Simulation summary

tantalum-doped 2H-MoTe2 (P63/mmc) at a doping concentration of 1.6×10²¹ cm⁻³ (12.5% of Mo sites), bulk layered crystal, periodic array of neutral dopants, at the undoped r2SCAN+rVV10 lattice, no spin-orbit coupling | HSE06 on r2SCAN+rVV10 geometries (remark: not checked against measurements; unreliable, as the coarse k-mesh may polarize the carriers falsely) | valence band edge spin splitting (minority minus majority): 0.087 eV | conduction band edge spin splitting (minority minus majority): 0.023 eV
Y2Si2O7 glass, one He atom, at one cell's bottleneck, in a ring of 3 Y, 1 Si and 4 O atoms, centred 1.77 Å from the nearest atom of the undisturbed glass, closest contact He to O 2.12 Å | r2SCAN on r2SCAN+rVV10 geometries (remark: not checked against measurements; a learned potential made the glass; bonds of the glass change) | Ea for permeation (highest transition state on the easiest route through the glass vs. the free gas): 1.01 eV | Ea for diffusion (highest transition state on the easiest route through the glass vs. the most stable site): 0.91 eV
tetragonal titanium monoaluminide (P4/mmm), L10 structure, in biaxial tension in (001), equal strains in the plane, free along its normal | DFT (r2SCAN) (remark: run without spin, though a magnetic state lies lower at the highest stress) | ρv² of the softest acoustic branch as q → 0 (ε_biaxial = 4%): 31.2 GPa | ρv² of the softest acoustic branch as q → 0 (ε_biaxial = 6%): 24.5 GPa
gaseous GeH3, name: germyl radical | binary-encounter-Bethe (BEB) theory on G0W0 levels//ωB97X-D3(BJ) (remark: not checked against measurements) | peak position of the electron-impact ionization cross section: 54 eV
orthorhombic disilicon dinitride oxide (Cmc21), N antisite on the O site (N_O), net spin 1 μB at charge 0 and 0 μB at charge -1 | DFT (r2SCAN) (remark: this method missed its lab check) | acceptor ionization energy (0/-): 1.49 eV | acceptor level (0/-) below Ec: 4.14 eV
dissociation of adsorbed AlH(CH3)2 into adsorbed AlH(CH3) and CH3 on the Al/Ir-terminated IrAl(110) surface bearing 2.9 PF3 per nm², 1.02 nm² cell | RPBE//rev-vdW-DF2 (remark: the layer rearranges into a higher form than its reference, and a lower one may exist) | Ea,app (from the gas-phase reactant): -1.00 eV
monoclinic indium gallium zinc oxide (P2/m), W substitutional on In complexed with a Zn antisite on the Ga site (W_In–Zn_Ga), Ga and Zn ordered in rows, charge 0, spin 1, on the In site with 6 O at a mean 2.19 Å, about Cs symmetry, nucleus: Zn with 4 O at 1.97 to 2.07 Å, part of the defect, 3.62 Å from the atom with the most spin | hybrid DFT (HSE06) (remark: sensitive to the k-mesh) | eQV_zz/h (⁶⁷Zn): 8.34 MHz | EFG asymmetry (Vxx − Vyy)/Vzz: 0.11 | N↑ − N↓ in the atom's Voronoi cell: 0.002 electrons | PAW-sphere s spin population of the atom: 0.001 electrons | l = 1 component of the spin population in the atom's PAW sphere: 0.001 electrons
rutile TiO2 (P42/mnm), Ni on Ti's site, charge +1, spin 1/2, about C1 symmetry, nucleus: O with 3 Ti at 1.89 to 2.05 Å, 2.78 Å from the atom with the most spin, mean of 2 alike | hybrid DFT (HSE06) (remark: this charge is never the stable one; the ground state is unsure) | isotropic ¹⁷O hyperfine constant A_iso: -4.49 MHz | electron–nuclear dipolar coupling constant T for ¹⁷O (A∥ = A_iso + 2T): -3.93 MHz | electric quadrupole interaction constant eQV_zz/h of O-17: 1.72 MHz | EFG asymmetry (Vxx − Vyy)/Vzz: 0.85 | N↑ − N↓ in the atom's Voronoi cell: 0.021 electrons | PAW-sphere s spin population of the atom: 0.001 electrons